Computed values

At the r2SCAN level, B4Mn2Ta (space group Immm) shows a states at the Fermi level of 0.24 per eV per atom. At the r2SCAN level, Ga4LaNa (space group P-6m2) shows a states at the Fermi level of 0.045 per eV per atom. At the r2SCAN level, Au3Ca2Y2 (space group R-3m) shows a states at the Fermi level of 0.71 per eV per atom. According to r2SCAN, AlAu2BaMg (space group I-4m2) has a states at the Fermi level of 0.47 per eV per atom.